Calculated properties

PBEsol gives AlInTaHf (P4mm, No. 99) an elastic constant C33 of 204.3 GPa, an elastic constant C44 of 88.98 GPa, a Drude plasma energy (mean over directions) of 4.363 eV, a Drude plasma energy (in the basal plane) of 4.649 eV, a resistivity times mean free path, ρλ (mean over directions) of 15.46 10⁻¹⁶ Ω m² and a resistivity times mean free path, ρλ (in the basal plane) of 13.21 10⁻¹⁶ Ω m².

TM predicts that ZnPt₂Ru (I4̄m2, No. 119) has a density of states within about 0.2 eV of the Fermi level of 0.947 states/eV per atom and a mean Fermi velocity of 2.050 10⁵ m/s.

PBEsol gives CaMgTl2Cl6 (R-3) an elastic constant C44 of 6.22 GPa.

rigid-ion Morse (force field) predicts that MnSiO₃ (R3̄, No. 148) (under biaxial strain of +1.6% in the (0001) plane) has an energy relative to the unstrained cell of 5.637 meV/atom and a mean in-plane stress, positive in tension of 5.404 GPa.

SOGGA gives GaScMg₃O₆ (R3m, No. 160) an electron effective mass of 0.46 electron masses.

HSE06 predicts that SrLaRh2N2 (P-4m2) has a density of states within about 0.2 eV of the Fermi level of 0.260 states/eV per atom, a shear modulus (Hill average) of 49.93 GPa, a Young's modulus (Hill average) of 131.6 GPa, an elastic constant C11 of 309.1 GPa, an elastic constant C12 of 80.42 GPa and an elastic constant C13 of 58.97 GPa.

r2SCAN gives B₂NSb (I4̄2d, No. 122) a lowest optical phonon at the zone centre (negative if imaginary) of 192.1 cm⁻¹, a mean lattice thermal conductivity at 300 K of 22.10 W/(m K), a lattice thermal conductivity across the c axis at 300 K of 22.31 W/(m K) and a mean lattice thermal conductivity at 300 K with a single isotope of each element of 22.66 W/(m K).

LDA predicts that MgCaSrTeO₆ (Cm, No. 8) (remark: doubtful) has a hole mass (harmonic mean over directions) of 1.803 m_e.